First-principles data

IGZO (P2/m), Al-N pair (Al(Ga)–N(O)), Ga and Zn ordered in rows, charge +2, spin 1/2, on the O site with 2 Ga and 2 Zn at a mean 1.99 Å, about Cs symmetry, nucleus: In with 6 O at 2.13 to 2.23 Å, 3.02 Å from the atom with the most spin by r2SCAN on HSE06 geometries (remark: the isotropic part lacks core polarization) → indium-115 isotropic HFC constant -31.9 MHz, anisotropic ¹¹⁵In hyperfine interaction constant b (A∥ = a + 2b) -0.83 MHz
gaseous TiF4(PH3)⁺, doublet, in loosely held pieces, cation of: tetrafluoro(phosphine)titanium by ωB97X-D3(BJ) → Hirshfeld partial charge on titanium 0.89 e, lowest Hirshfeld (stockholder) charge at any one fluorine centre -0.20 e, most positive Hirshfeld charge on a single F atom -0.17 e, Hirshfeld atomic spin population of titanium 0.01, lowest integrated spin density on a single F atom (Hirshfeld partitioning) 0.00, highest Hirshfeld spin population among the fluorine atoms 0.06
β-PbLi, averaged over orientations, single crystal with fully diffuse surfaces by RPBE + a Boltzmann size-effect model (remark: not checked against measurements; its bulk resistivity comes from a calculation that missed its lab check; the phonons aren't converged; the lattice has imaginary phonons at 295 K in one or more functionals) → square-wire resistivity at 295 K and 5 nm linewidth 34.4 μΩ-cm, square-wire resistivity at 295 K and 10 nm linewidth 24.2 μΩ-cm, square-wire resistivity at 295 K and 20 nm linewidth 19.4 μΩ-cm, square-wire resistivity at 295 K and 50 nm linewidth 16.8 μΩ-cm
gas-phase dissociation c-C5HF7⁻ → C5HF6⁻ (SMILES F[C]1C(F)=CC(F)(F)C1(F)F) + F, parent molecule: 1,3,3,4,4,5,5-heptafluorocyclopentene by ωB97M-V//ωB97X-D3(BJ) (remark: not checked against measurements) → 0 K dissociation energy 2.96 eV
rutile TiO2 with 1 Mg for Ti and 2 Sb for Ti in 8 formula units, lowest arrangement found, stress-free, space group Imm2, the ideal rutile cell's axes a ≤ b by DFT-LDA (remark: not checked against measurements; undoped rutile TiO2 comes out much too soft; includes local shifts around the defects) → average Ti polar off-centering along a 0.000 angstrom, mean polar off-centring of titanium along the b axis 0.000 angstrom, average Ti polar off-centering along c 0.035 angstrom
(110)-oriented ZnF2 surface, reaction Zn(hfac)2* → Zn vacancy + Zn(hfac)2(g) at a top Zn atom (originally bonded to 5 F), 1.65 nm² cell by HSE06-D3(BJ)//r2SCAN+rVV10 (remark: not checked against measurements; a state may be metastable; a structure isn't fully relaxed) → etch product desorption energy 1.89 eV
adsorbed CH3O on Si-terminated Mo3Si(110) by r2SCAN+rVV10//rev-vdW-DF2 (remark: the same calculation in rev-vdW-DF2 missed its lab check) → energy of formation from CH4(g), H2O(g) and H2(g) 0.29 eV
aqueous oxidation of the Si-Si bond of SiH3-SiH3 (a cluster model of silicon) by peracetic acid, 3 further explicit waters, etchant at 1 mol/L, one-step oxidation by ωB97M-V/SMD//B3LYP-D4 (remark: this method missed its lab check) → electronic energy of the reactant complex relative to the isolated reactants -23.8 kJ mol⁻¹, electronic energy of the transition state relative to the separated reactants (2 Si-O bonds form, Si-Si breaks, O-O breaks and H transfer) 67.5 kJ/mol, electronic energy ΔE of the product complex referenced to the free reactants -539.8 kJ mol⁻¹
magnesia, substitutional Nb on the Mg site, charge +3, no free-carrier scattering, 1e20 defects/cm³ by PBEsol (partly with r2SCAN force constants) + T-matrix and Boltzmann transport (remark: the same calculation in r2SCAN missed its lab check on dopants that give free carriers; the defect's scattering is probably a little low) → phonon thermal conductivity at 300 K with defect-induced force-constant changes but no mass difference 41.8 W/m-K
gas-phase reaction HiPr-amd → CH3CH(CH3)NC(CH3)NC(CH3)CH3 + H2, HiPr-amd: N,N'-diisopropylacetamidine by transition-state theory on ωB97M(2)//PBE0-D3(BJ) with Lindemann falloff (remark: the same calculation in ωB97M-V missed its lab check on main-group rates) → log10 of the rate constant in s⁻¹ at 300 °C in 100 Pa of N2 -8.3
zinc blende AlN doped with 25% B on the cation sites, stress-free, one quasi-random Al36B12N48 cell by DFT-LDA (remark: not checked against measurements) → total energy relative to the wurtzite structure 40.4 meV per formula unit
adsorbed CH3O on the (321) surface of molybdenum, 1.11 nm² cell by rev-vdW-DF2 (remark: the surface itself rearranges; a forced packing, past saturation) → Φ(θ = 16.2 nm⁻²) 3.15 eV, Δq_Bader per adsorbate (mean, negative for electron gain) at 16.2 nm⁻² -0.60 e
adsorbed SiCl2 on Si-terminated TaSi2(10-12) by rev-vdW-DF2 (remark: this method missed its lab check on binding energies) → ΔG of adsorption at 200 °C and a pressure of 10 Pa, harmonic adsorbate model -0.71 eV, ΔG of adsorption at 300 °C and a pressure of 10 Pa, harmonic adsorbate model -0.46 eV, ΔG of adsorption at 400 °C and a pressure of 10 Pa, harmonic adsorbate model -0.21 eV
zinc sulphide (F-43m), slip by 1/2[1-10] on the (111) plane, in the shuffle set, with 10×10²⁰ free holes per cm³ by HSE06 on r2SCAN geometries (remark: not checked against measurements) → unstable stacking-fault energy, relaxed only along the normal 912 mJ/m²
AlH adsorbed on Al/Sc-terminated Al3Sc(111) by rev-vdW-DF2 (remark: this method missed its lab check) → formation energy referenced to solid aluminum and H2 gas -0.13 eV
Si DB with Si_2O backbonding near the HfSiO4/Si(001) interface, 0.6 Å into the Si from interface 2, the lower (001) face of Si against HfSiO4 by HSE06 hybrid DFT (remark: one site in one model; this method missed its lab check) → isotropic part of the 29Si hyperfine tensor at the atom with the largest spin, charge state 0 -427.2 MHz
diamond cubic Si (Fd-3m), Au on Si's site next to interstitial F, charge -1, spin 1/2, about Cs symmetry, nucleus: Si with 4 Si at 2.36 Å, 3.8 Å from the atom with the most spin, mean of 2 alike by PBEsol on HSE06 geometries (remark: a mean over unlike nuclei or directions; sensitive to the k-mesh; rough, as it's sensitive to the k-mesh; the isotropic part lacks core polarization) → isotropic part of the ²⁹Si hyperfine tensor -11.4 MHz, anisotropic ²⁹Si hyperfine constant b (A∥ = a + 2b) -1.84 MHz
amorphous HfO2 with 6.7 OH per nm², reaction O-H* + HfCp2Me2 → O-Hf(C5H5)2Me* + CH4 (HfCp2Me2 = bis(cyclopentadienyl)dimethylhafnium) at a full inhibitor layer of acetylacetone (enol) (bound by Hacac + OH* → C5H7O2* + H2O; 3.3 per nm²), less one molecule per cell,, 1.19 nm² cell, gas at 10 Pa by transition-state theory on rev-vdW-DF2//r2SCAN+rVV10 (remark: not checked against measurements; a higher saddle may lie on the way; a spectator ligand has slipped on or left its metal; an unconfirmed saddle; one patch of a glass that a learned potential made; the separated products may be too high; with estimated vibrations) → log10 of the net turnover frequency in s⁻¹ at 150 °C, neglecting competing reactions -28.7, log10 of the net turnover frequency in s⁻¹ at 250 °C, neglecting competing reactions -23.7, log10 of the net turnover frequency in s⁻¹ at 350 °C, neglecting competing reactions -20.3
gaseous SeBr4, name: selenium tetrabromide by r2SCAN-D4//ωB97X-D3(BJ) (remark: not checked against measurements) → ionization energy without geometry relaxation 9.41 eV, IP_ad (cation rearranges during geometry optimization) 8.64 eV, EA_vert 2.52 eV, adiabatic EA 3.92 eV, anion vertical electron detachment energy (VEDE) 4.36 eV
polar orthorhombic zirconium dioxide, substitutional N on the O site, on the 4a site with 3 Zr + 1 O neighbours at a mean 2.23 Å by DD-RSH-CAM (remark: a further charge may be stable; the carriers may be the host's own; a charge may not be stable; this method missed its lab check) → maximum stable charge state, q_max 5 e
aqueous cleavage of the Si-Si bond of SiH(OH)-SiH2 in the ring SiH(OH)(SiH2)4 (a cluster model of amorphous silicon) by HF2⁻, 3 further explicit waters, etchant at 1 mol/L, associative path by LC-ωPBE-D3(BJ)/SMD//B3LYP-D4 (remark: this method missed its lab check) → relative Gibbs energy of the post-reaction complex (25 °C, separated reactants as zero) -94.5 kJ mol⁻¹
amorphous mixed oxide of indium, gallium and zinc in the atomic proportions 2:1:3, In atom (neighbours O at 2.03, 2.10, 2.30 and 2.44 Å; nearest metal In at 2.99 Å; 1.72 Å from the defect) with the most spin in its sphere at an O vacancy holding one H (charge 0; as H on metal; the missing O was bonded to 2 In, 1 Ga and 1 Zn; nearest metals In at 1.7 Å, In at 1.8 Å, Ga at 2.5 Å, Zn at 2.6 Å and Zn at 3.2 Å) by r2SCAN meta-GGA (remark: a learned potential made the glass; this form is never the stable one in HSE06) → local s spin magnetization inside the PAW sphere 0.071 electrons, on-site p spin magnetisation within the PAW radius 0.085 electrons, local d spin magnetization in the PAW sphere 0.012 electrons
AlH(iPr-amd) adsorbed on Al/Co-terminated CoAl(110), iPr-amd: N,N'-diisopropylacetamidinate by rev-vdW-DF2 → r_max(C–N), adsorbate-internal bonds 1.46 angstrom, Al-H bond length of the adsorbed species 1.95 angstrom
HfZrO4 (Pc), S on O's site, an ordered alloy, in its lowest form at each charge by HSE06 hybrid DFT (remark: not checked against measurements) → V_rel (q = 0) 9.3 Å^3, slope of the defect formation energy versus biaxial strain in the (001) plane (tensile positive) for charge state 0 -223 meV/%, ∂E_form/∂ε for [100] uniaxial loading with free lateral relaxation, tensile strain positive, charge 0 -72 meV/%